Computed values

Task: estimate the DFT-r2SCAN result for NiBaP (space group Cmce).
Answer: lightness (L*) 69, CIELAB a* 7, yellowness (b*) 7 and CIE 1976 a,b chroma 10